First-principles data

bare (100)-oriented germanium surface with asymmetric dimers in a primitive (2×2) pattern, Zr atom (bonded to 4 N, and to 2 Ge of the surface) of intact adsorbed Zr(NMe2)4, surface coverage 0.78 nm⁻² by r2SCAN ΔSCF on r2SCAN+rVV10 geometries (remark: not checked against measurements; less sure, as electrons probably drifted into a level that the hole pulls down; less sure for a transition metal in a compound) -> ΔBE(Zr 3d5/2) relative to Zr bonded to 4 N in gas-phase Zr(NMe2)4 0.57 eV, final-state (screening) part of the Zr 3d5/2 shift (relative to Zr bonded to 4 N in gaseous Zr(NMe2)4) -2.18 eV
bare m-HfO₂(1̄11) surface, Zr atom (in C6H18N3Zr; bonded to 3 N, and to 3 O of the surface) of the adsorbed product of the step Zr(NMe2)4 → Zr(NMe2)3* + NMe2*, surface coverage 0.76 nm⁻² by HSE06 ΔSCF on r2SCAN+rVV10 geometries (remark: not checked against measurements; the product may have lower forms; less sure for a transition metal in a compound) -> ΔBE(Zr 3d5/2) relative to Zr bonded to 4 N in gas-phase Zr(NMe2)4 1.10 eV
bare m-ZrO₂(1̄11) surface, surface Zr atom (bonded to 5 O, and to O of the adsorbate; 1.0 Å below the adsorbate-free surface's top heavy atom) beside intact adsorbed acetone, surface coverage 0.75 nm⁻² by HSE06 ΔSCF on r2SCAN+rVV10 geometries (remark: its lab check passed, but had no case like this; a bond of the surface opens; less sure for a transition metal in a compound) -> Zr 3d5/2 binding energy shift relative to the substrate peak -0.27 eV
clean β-Si₃N₄(0001) slab, Zr atom (bonded to 4 N, and to 3 N of the surface) of intact adsorbed Zr(NMe2)4, surface coverage 0.67 nm⁻² by r2SCAN ΔSCF on r2SCAN+rVV10 geometries (remark: not checked against measurements; the surface is metastable, as it has a lower form; partly dissociated, with a bond stretched by over 18%; less sure for a transition metal in a compound) -> ΔBE(Zr 3d5/2) relative to Zr bonded to 4 N in gas-phase Zr(NMe2)4 1.87 eV, initial-state part of the Zr 3d5/2 shift (relative to Zr bonded to 4 N in gaseous Zr(NMe2)4) 3.21 eV, final-state (screening) part of the Zr 3d5/2 shift (relative to Zr bonded to 4 N in gaseous Zr(NMe2)4) -1.34 eV
fully OH-functionalized Si(111), one OH per top-layer atom, Zr atom (in Cl3Zr; bonded to 3 Cl, and to 3 O of the surface) of reacted ZrCl4 (split into Cl3Zr (on O) and Cl (with no bond to the surface)), surface coverage 0.87 nm⁻² by HSE06 ΔSCF on r2SCAN+rVV10 geometries (remark: not checked against measurements; an idealized termination; other products may be lower; less sure, as electrons probably drifted into a level that the hole pulls down; less sure for a transition metal in a compound) -> Zr 3d5/2 CLS relative to Zr coordinated to 4 Cl in an isolated ZrCl₄ molecule -2.31 eV
a-InGaZnO₄ (6.9 OH/nm²), Zr atom (in Cl2Zr; bonded to 2 Cl, and to 3 O of the surface) of the adsorbed product of the step O-H* + O-ZrCl3* → (O)2ZrCl2* + HCl (earlier: ZrCl4 binds at O-H and loses Cl as HCl), surface coverage 0.86 nm⁻² by HSE06 ΔSCF on r2SCAN+rVV10 geometries (remark: not checked against measurements; one small patch, and a learned potential made the glass; the surface is metastable, as it has a lower form; the product may have lower forms; less sure for a transition metal in a compound) -> Zr 3d5/2 CLS relative to Zr coordinated to 4 Cl in an isolated ZrCl₄ molecule -3.45 eV
a-Ta₂O₅ (4.7 OH/nm²), Zr atom (in C7H12NOZr; bonded to O, N and 5 C, and to O of the surface) of the adsorbed product of the step O-Zr(C5H5)(NMe2)2* + H2O → O-Zr(C5H5)(NMe2)(OH)* + HNMe2 (earlier: ZrCp(NMe2)3 binds at O-H and loses NMe2 as HNMe2), surface coverage 0.79 nm⁻² by r2SCAN ΔSCF on r2SCAN+rVV10 geometries (remark: not checked against measurements; one small patch, and a learned potential made the glass; the surface is metastable, as it has a lower form; the product may have lower forms; less sure for a transition metal in a compound) -> shift in Zr 3d5/2 binding energy from Zr bonded to 3 N and 5 C in gas-phase ZrCp(NMe2)3 0.40 eV, initial-state part of the Zr 3d5/2 shift (relative to Zr bonded to 3 N and 5 C in gaseous ZrCp(NMe2)3) 0.95 eV, final-state (screening) part of the Zr 3d5/2 shift (relative to Zr bonded to 3 N and 5 C in gaseous ZrCp(NMe2)3) -0.55 eV